First-principles data

## SnGe3Si2N8 (Pm, #6), neutral vacant N site (Vac_N) (site 4 of 8), calculated in a cell of 28 atoms
r²SCAN results
remark: doubtful
cell spin magnetic moment: 0.500 Bohr magnetons
maximum local spin moment: 0.112 Bohr magnetons

## CoRhAl6 (P-6m2), Zn substituting for Al (next to 3 Rh), 1 in 24
GGA-PBE results
energy of substitution: 0.2 eV